DFT results

| Formula | Space group | Case | Theory | Remark | Result |
|---|---|---|---|---|---|
| rhombohedral Ge3Si | R3m, no. 160 | +2% biaxial strain in the (0001) plane | DFT-PBEsol | doubtful: the gap is so narrow that the bands may be crossed or inverted | calculated band gap 0.05 eV |
| orthorhombic YLuCo2C2 | Fmmm, no. 69 | - | PBEsol+SOC | - | density of states within about 0.4 eV of the Fermi level 0.679 states/eV per atom; largest spin moment on one atom 0.431 μB; largest orbital moment on one atom, in size 0.013 μB |
| monoclinic TaGeSi | C2/m, no. 12 | - | DFT (LDA) | - | density of states within about 0.2 eV of the Fermi level 0.279 states/eV per atom |
| Rb2TeO3 | P321 | on the lattice of Cs2TeO3 | DFT-PBEsol | without LO-TO splitting | top optical phonon 728 cm⁻¹ |